First-principles data

According to DFT (r2SCAN), Mo at the symmetric [1-210] tilt grain boundary with (20-21) boundary plane in hcp Ru (X_Ru substitutional at the GB, distance to GB plane 2.4 Å, one X atom per 0.72 nm²) (remark: this method missed its lab check) has a solute binding energy relative to a substitutional site in bulk Ru, negative if bound of -0.06 eV.